First-principles data

compound, space group, method, result
full-Heusler Rh2MnHf, -, "phonons alone in PBEsol, with the spins held in order, at 300 K", "electron-phonon resistivity ρe-ph at T = 300 K 9.50 μΩ·cm; electronic mean free path ℓ (300 K, phonon scattering only) 26.3 nm"
Heusler Co2MnTi, -, "phonons alone in PBEsol, with the spins held in order, at 300 K", "electron-phonon resistivity ρe-ph at T = 300 K 13.96 μΩ·cm; electronic mean free path ℓ (300 K, phonon scattering only) 18.2 nm"
AlFeCo2, Fm-3m, "phonons alone in PBEsol, with the spins held in order, at 300 K", electron-phonon resistivity ρe-ph at T = 300 K 5.35 μΩ·cm
Mn2TaB4, Immm, "phonons alone in PBEsol, with the spins held in order, at 300 K", "electron-phonon resistivity ρe-ph at T = 300 K 12.29 μΩ·cm; electronic mean free path ℓ (300 K, phonon scattering only) 13.6 nm"